Calculated properties

Q: What does DFT-r2SCAN give for Sn2InMg9 in P4/mmm, No. 123?
A: The D(E) averaged from about 0.4 eV below to about 0.4 eV above E_F is 0.359 states/eV per atom.

Q: What does PET-OMat-S (machine-learned potential) give for Au2EuSrP2 in Imm2, No. 44?
A: The average volume per atom is 23.0 Å³/atom.

Q: What does DFT-PBEsol give for BiInK2I6 in R-3, No. 148?
A: The formation energy from the elements is -1.03 eV/atom.

Task: estimate the r2SCAN+D3(BJ) result for MgCdSi2As4 in I-4.
Answer: m_h* (harmonic average over directions) 0.247 m_0

Task: estimate the DFT (LDA) result for RuFeMn4Ti6 in I4/mmm, No. 139.
Answer: D(E) averaged from about 0.4 eV below to about 0.4 eV above E_F 0.961 states/eV per atom and highest spin magnetic moment among all atomic sites 0.000 μ_B

Q: What does DFT-r2SCAN give for Sr4Sb2O in I4mm?
A: The static relative permittivity is 23.6.

Task: estimate the r2SCAN+D3(BJ) result for ZrMg6O8 in Fm-3m, No. 225.
Answer: min. optical phonon freq. at Γ (imag. as negative) 166.1 cm⁻¹, average ε_∞ 3.192, direction-averaged n(0) 1.787 and signed birefringence (n_ε − n_ω) 0.000

Q: What does DFT-PBEsol give for Sc2SbAsO6 in R3m, No. 160?
A: The static relative permittivity is 11.6.

Task: estimate the DFT (LDA) result for TaSi in P213.
Answer: D(E) averaged from about 0.2 eV below to about 0.2 eV above E_F 0.340 states/eV per atom

Q: What does rVV10 give for ZrTi2S4Se2 in P3m1, No. 156 (remark: without LO-TO splitting)?
A: The highest phonon wavenumber at q = 0 (without LO–TO splitting) is 339 cm⁻¹.

Q: What does r2SCAN+rVV10 give for Ni4MoReTi6 in I4/mmm, No. 139?
A: The average volume per atom is 13.9 Å³/atom.

Task: estimate the DFT-PBEsol result for SnZn2Ti in P4/mmm, No. 123.
Answer: formation energy from the elements -0.25 eV/atom